crystal, space group, theory, result
AgTeSe2, Pmn2_1, r²SCAN+rVV10, "ε″ (interband, 3 eV) 10; ε″ (interband, 5 eV) 7.0"
ScNbC, Pmmn, DFT-r2SCAN, "ε″ (interband, 0.5 eV) 31; ε″ (interband, 0.75 eV) 33; ε″ (interband, 1 eV) 31; ε″ (interband, 1.25 eV) 26; ε″ (interband, 1.5 eV) 24; ε″ (interband, 2 eV) 14"
SrZn3In, I4mm, DFT-r2SCAN, "ε″ (interband, 3 eV) 9.9; ε″ (interband, 5 eV) 3.9"
Cs3MnH6, Fm-3m, DFT-r2SCAN, "ε″ (interband, 3 eV) 0.39; ε″ (interband, 5 eV) 2.2"
YSc3, P-6m2, DFT-r2SCAN, "ε″ (interband, 3 eV) 9.3; ε″ (interband, 5 eV) 3.1"
La2Pd8P, Amm2, DFT-r2SCAN, "ε″ (interband, 3 eV) 12; ε″ (interband, 5 eV) 6.9"
Mg6RhGa12, R-3, DFT-r2SCAN, "ε″ (interband, 0.5 eV) 214; ε″ (interband, 0.75 eV) 132; ε″ (interband, 1 eV) 75; ε″ (interband, 1.25 eV) 53; ε″ (interband, 1.5 eV) 41; ε″ (interband, 2 eV) 29"
La3Bi7, Cmmm, r²SCAN+rVV10, "ε″ (interband, 3 eV) 15; ε″ (interband, 5 eV) 6.6"
La5AuGa4Al15, I4mm, DFT-r2SCAN, "ε″ (interband, 3 eV) 21; ε″ (interband, 5 eV) 7.4"
Mn3Pt, P6_3/mmc, DFT-r2SCAN, "ε″ (interband, 0.5 eV) 40; ε″ (interband, 0.75 eV) 37; ε″ (interband, 1 eV) 28; ε″ (interband, 1.25 eV) 26; ε″ (interband, 1.5 eV) 25; ε″ (interband, 2 eV) 23"
Ag3F4, I4/mmm, DFT-r2SCAN, "ε″ (interband, 3 eV) 0.60; ε″ (interband, 5 eV) 1.3"
MgAu6In, I4/mmm, DFT-r2SCAN, "ε″ (interband, 0.5 eV) 54; ε″ (interband, 0.75 eV) 41; ε″ (interband, 1 eV) 29; ε″ (interband, 1.25 eV) 18; ε″ (interband, 1.5 eV) 11; ε″ (interband, 2 eV) 9.6"
LaYB12, Fm-3m, DFT-r2SCAN, "ε″ (interband, 3 eV) 6.2; ε″ (interband, 5 eV) 8.3"
Pt9CuGa2, P4/mmm, DFT-r2SCAN, "ε″ (interband, 3 eV) 14; ε″ (interband, 5 eV) 5.8"
Hf2ZrB6, P6/mmm, DFT-r2SCAN, "ε″ (interband, 0.5 eV) 17; ε″ (interband, 0.75 eV) 22; ε″ (interband, 1 eV) 26; ε″ (interband, 1.25 eV) 27; ε″ (interband, 1.5 eV) 26; ε″ (interband, 2 eV) 21"
Hf4AlSnN2, P-6m2, DFT-r2SCAN, "ε″ (interband, 3 eV) 17; ε″ (interband, 5 eV) 6.8"